| Compound | Space group | Theory | Result |
|---|---|---|---|
| Ca2O11P3V | P2_1/c, #14 | r2SCAN+U | number of 3d electrons per vanadium atom in filled states 3.0; barycentre of the filled part of the V 3d band referenced to the valence band edge E_v -1.98 eV; number of 3p electrons per phosphorus atom in filled states 1.1; barycentre of the filled part of the P 3p band referenced to the valence band edge E_v -6.28 eV; number of 2p electrons per oxygen atom in filled states 5.1; barycentre of the filled part of the O 2p band referenced to the valence band edge E_v -4.03 eV |
| IInTe | P2_1/c, #14 | r2SCAN+rVV10 | number of 5s electrons per indium atom in filled states 1.1; barycentre of the filled part of the In 5s band referenced to the valence band edge E_v -5.41 eV; number of 5p electrons per indium atom in filled states 1.7; number of 5s electrons per tellurium atom in filled states 1.7; barycentre of the filled part of the Te 5s band referenced to the valence band edge E_v -10.35 eV; number of 5p electrons per tellurium atom in filled states 4.2 |
| Mg6InSn12 | R-3 | r2SCAN | number of 5p electrons per tin atom in filled states 2.7; occupied Sn 5p band center relative to the Fermi level -3.03 eV |
| AlF8Sn2Tl | P-1, #2 | r2SCAN | number of 5s electrons per tin atom in filled states 1.7; barycentre of the filled part of the Sn 5s band referenced to the valence band edge E_v -3.30 eV; number of 5p electrons per tin atom in filled states 0.9; barycentre of the filled part of the Sn 5p band referenced to the valence band edge E_v -3.57 eV; number of 2p electrons per fluorine atom in filled states 5.6; barycentre of the filled part of the F 2p band referenced to the valence band edge E_v -4.17 eV |
| Fe5NiPt6 | Cmmm, #65 | r2SCAN | number of 3d electrons per iron atom in filled states 6.5; occupied Fe 3d band center relative to the Fermi level -3.58 eV; number of 3d electrons per nickel atom in filled states 8.8; occupied Ni 3d band center relative to the Fermi level -2.02 eV; number of 5d electrons per platinum atom in filled states 9.0; occupied Pt 5d band center relative to the Fermi level -3.88 eV |
| C13H14FNO2S2Si | P-1, #2 | r2SCAN+rVV10 | number of 2p electrons per carbon atom in filled states 3.0; barycentre of the filled part of the C 2p band referenced to the valence band edge E_v -3.90 eV; number of 2p electrons per oxygen atom in filled states 4.8; barycentre of the filled part of the O 2p band referenced to the valence band edge E_v -3.60 eV; number of 3p electrons per sulfur atom in filled states 2.7; barycentre of the filled part of the S 3p band referenced to the valence band edge E_v -4.53 eV |
| Ge2NiRu | Pmc2_1, #26 | r2SCAN | number of 4p electrons per germanium atom in filled states 2.7; occupied Ge 4p band center relative to the Fermi level -3.73 eV |
| BaIn4Ni | Pmma, #51 | r2SCAN | number of 5p electrons per indium atom in filled states 2.2; occupied In 5p band center relative to the Fermi level -3.05 eV |
| HoCoGe | Pnma | r2SCAN | number of 5d electrons per holmium atom in filled states 2.3; occupied Ho 5d band center relative to the Fermi level -2.49 eV; number of 3d electrons per cobalt atom in filled states 7.8; occupied Co 3d band center relative to the Fermi level -1.87 eV; number of 4s electrons per germanium atom in filled states 1.3; occupied Ge 4s band center relative to the Fermi level -9.05 eV |
| CaGaGe | P6_3/mmc, #194 | r2SCAN | number of 4s electrons per gallium atom in filled states 1.2; occupied Ga 4s band center relative to the Fermi level -7.22 eV; number of 4p electrons per gallium atom in filled states 2.4; occupied Ga 4p band center relative to the Fermi level -3.70 eV; number of 4s electrons per germanium atom in filled states 1.4; occupied Ge 4s band center relative to the Fermi level -9.10 eV |
| C11H18Cl3N2NbO2 | P-1, #2 | r2SCAN+rVV10 | number of 2p electrons per carbon atom in filled states 2.9; barycentre of the filled part of the C 2p band referenced to the valence band edge E_v -5.90 eV; number of 2p electrons per oxygen atom in filled states 4.2; barycentre of the filled part of the O 2p band referenced to the valence band edge E_v -6.03 eV; number of 3p electrons per chlorine atom in filled states 5.5; barycentre of the filled part of the Cl 3p band referenced to the valence band edge E_v -3.26 eV |
| Hf3S8Sr2 | C2/m, #12 | r2SCAN+rVV10 | number of 5d electrons per hafnium atom in filled states 2.6; number of 3p electrons per sulfur atom in filled states 4.9; barycentre of the filled part of the S 3p band referenced to the valence band edge E_v -1.96 eV |
| Al2Ir2MnNi2Ti | P-4m2, #115 | r2SCAN | number of 5d electrons per iridium atom in filled states 8.1; occupied Ir 5d band center relative to the Fermi level -3.75 eV; number of 3p electrons per aluminum atom in filled states 2.5; occupied Al 3p band center relative to the Fermi level -4.30 eV |
| Bi2Ge2Te5 | R3m | r2SCAN+rVV10 | number of 6s electrons per bismuth atom in filled states 2.0; barycentre of the filled part of the Bi 6s band referenced to the valence band edge E_v -11.52 eV; number of 6p electrons per bismuth atom in filled states 2.6; number of 4s electrons per germanium atom in filled states 1.8; barycentre of the filled part of the Ge 4s band referenced to the valence band edge E_v -7.55 eV; number of 4p electrons per germanium atom in filled states 2.2 |
| Fe5Rh4Pd | P4/mmm | r2SCAN | number of 3d electrons per iron atom in filled states 6.4; occupied Fe 3d band center relative to the Fermi level -3.95 eV; number of 4d electrons per rhodium atom in filled states 8.4; occupied Rh 4d band center relative to the Fermi level -3.36 eV; number of 4d electrons per palladium atom in filled states 9.4; occupied Pd 4d band center relative to the Fermi level -3.74 eV |
| La2Cu5Al12 | R-3m | r2SCAN | number of 3p electrons per aluminum atom in filled states 2.3; occupied Al 3p band center relative to the Fermi level -4.09 eV |
| NiO12Rh3Sr4 | Im-3m, #229 | r2SCAN+U | number of 3d electrons per nickel atom in filled states 8.1; occupied Ni 3d band center relative to the Fermi level -3.60 eV; number of 4d electrons per rhodium atom in filled states 6.7; occupied Rh 4d band center relative to the Fermi level -4.62 eV; number of 2p electrons per oxygen atom in filled states 5.0; occupied O 2p band center relative to the Fermi level -3.38 eV |
| YPuNBr3 | C2/m | r2SCAN+rVV10 | number of 2p electrons per nitrogen atom in filled states 4.0; barycentre of the filled part of the N 2p band referenced to the valence band edge E_v -2.82 eV; number of 4p electrons per bromine atom in filled states 5.3; barycentre of the filled part of the Br 4p band referenced to the valence band edge E_v -4.00 eV |
| CoCuPdS4 | Imma, #74 | r2SCAN | number of 3p electrons per sulfur atom in filled states 4.6; occupied S 3p band center relative to the Fermi level -4.06 eV |
| K3Zr(SO4)F5·H2O | P2_1/c, #14 | r2SCAN | number of 3p electrons per sulfur atom in filled states 1.2; barycentre of the filled part of the S 3p band referenced to the valence band edge E_v -5.68 eV; number of 2p electrons per oxygen atom in filled states 4.9; barycentre of the filled part of the O 2p band referenced to the valence band edge E_v -2.49 eV; number of 2p electrons per fluorine atom in filled states 5.6; barycentre of the filled part of the F 2p band referenced to the valence band edge E_v -2.52 eV |
| K2CeTa5O15 | P4/mbm | r2SCAN+U | number of 5d electrons per tantalum atom in filled states 2.3; barycentre of the filled part of the Ta 5d band referenced to the valence band edge E_v -5.72 eV; number of 2p electrons per oxygen atom in filled states 4.9; barycentre of the filled part of the O 2p band referenced to the valence band edge E_v -4.25 eV |
| BiO12P4 | C2/c, #15 | r2SCAN | number of 2p electrons per oxygen atom in filled states 5.0; barycentre of the filled part of the O 2p band referenced to the valence band edge E_v -3.08 eV |
| As3La2Pt4Sb | P-4m2, #115 | r2SCAN | number of 5d electrons per lanthanum atom in filled states 2.1; occupied La 5d band center relative to the Fermi level -3.00 eV; number of 4f electrons per lanthanum atom in filled states 0.2; occupied La 4f band center relative to the Fermi level -2.04 eV; number of 5d electrons per platinum atom in filled states 8.9; occupied Pt 5d band center relative to the Fermi level -3.81 eV |
| TiCoGa2 | Cmcm | r2SCAN | number of 3d electrons per titanium atom in filled states 2.8; occupied Ti 3d band center relative to the Fermi level -1.76 eV; number of 3d electrons per cobalt atom in filled states 8.0; occupied Co 3d band center relative to the Fermi level -1.68 eV; number of 4s electrons per gallium atom in filled states 1.1; occupied Ga 4s band center relative to the Fermi level -7.12 eV |